* Ag₃Au₂Sc₂Zn [P-4m2, No. 115]: SevenNet-l3i5 (machine-learned potential) formation energy -0.42 eV/atom
* AuBaO₂ [P6₃/mmc, No. 194]: DFT (PBEsol) formation energy -1.40 eV/atom
* NaRbK2OI2 [I4mm]: r2SCAN+D3(BJ) formation energy -1.60 eV/atom
* MoSiTi [Fmmm, No. 69]: r2SCAN meta-GGA formation energy -0.58 eV/atom
* GaRhSc [P-6m2, No. 187]: DFT (PBEsol) formation energy -0.81 eV/atom
* Co₄Cu₂Ni₃Pt₃ [I4/mmm, No. 139]: DFT (PBEsol) formation energy -0.06 eV/atom
* Ga₄SSeTe₄ [P1, No. 1]: MACE-MPA-0 (machine-learned potential) formation energy -0.44 eV/atom
* Cd3Zn2S5 [I-4m2]: r2SCAN meta-GGA formation energy -0.88 eV/atom